compound  case  functional  remark  ΔE$_{B}$(As 3d) relative to the perfect crystal (initial state, mean of 4 atoms 2.5 Å from the defect centre) [eV]
aluminium arsenide  Ti dopant on an Al site, q = +1  r2SCAN meta-GGA  such values missed their lab check; one k-point can split like atoms by about 0.3 eV  0.46